Simulation summary

At the DFT-LDA level, Sr2Li2STeF2 (P4mm) shows an orientationally averaged effective hole mass (harmonic average) of 0.675 m₀. According to vdW-DF2, C10H4Cl2N4Te4 (P21/c) has an orientationally averaged effective hole mass (harmonic average) of 1.873 m₀. At the rMS-RPBEl level, Zn2Hg3S5 (R3m) (remark: doubtful: the gap is so narrow that the bands may be inverted) shows an orientationally averaged effective hole mass (harmonic average) of 0.146 m₀. According to TASK, C8H12O4 (P-1) (at 8 GPa) has an orientationally averaged effective hole mass (harmonic average) of 1.908 m₀. According to GGA-PBEsol, AlGa2As3 (Cmc21) has an orientationally averaged effective hole mass (harmonic average) of 0.150 m₀. At the MS-B86bl level, InGdS2 (R-3m) shows an orientationally averaged effective hole mass (harmonic average) of 0.294 m₀ and a largest atomic spin magnetic moment of 6.826 μB. At the r²SCAN level, Sn2Ca4S3O5 (Pm) (remark: doubtful) shows an orientationally averaged effective hole mass (harmonic average) of 0.865 m₀. According to WC, Li2SrSe2 (C2/c) has an orientationally averaged effective hole mass (harmonic average) of 0.518 m₀.